With r²SCAN+rVV10, we obtain for tetrakis(ethylmethylamido)hafnium adsorbed on a full inhibitor layer of bis(dimethylamino)dimethylsilane (bound by SiMe2(NMe2)2 → SiC4H12N* + C2H6N*; 1.3 per nm²) on bare W(110) (1.48 nm² cell) a shortest H···H distance between the molecule and an inhibitor of 2.12 Å, a vertical distance of the precursor's Hf above the undisturbed layer's highest heavy atom of 3.5 Å and a Bader net charge of the adsorbate of -0.01 e.